Computed values

1. a-Y₂O₃/a-SiO₂ interface with a nearby oxygen vacancy, site in the amorphous Y₂O₃ film, 2.7 Å off interface 1, CN = 4 (Y): DFT-HSE06 (remark: one site in one model; this method missed its lab check) Fermi contact coupling of 89Y at the atom carrying the most spin, charge state -1 -63.9 MHz